* bare NiAl(110) surface, ordered monolayer of the phosphonic acid C12H27O3P (R-PO(OH)2 → RPO3H* + ½ H2, R = dodecyl), 4.33 molecules per nm², 1 per cell: optB88-vdW on rev-vdW-DF2 geometries (remark: this kind of calculation missed its lab check; such changes were mostly too negative; noisy by about 0.05 eV) change in work function on coating -1.90 eV
* Ge(111), with one H on each top Ge atom, ordered monolayer of the alkyne C12H5F17 (Ge-H* + R-C≡CH → Ge-CH=CHR*, R = 1H,1H,2H,2H-perfluorodecyl), 2.41 molecules per nm², 1 per cell: BEEF-vdW on rev-vdW-DF2 geometries (remark: this kind of calculation missed its lab check; such changes were mostly too negative) change in work function on coating (the step in the vacuum level, with no band bending) 0.65 eV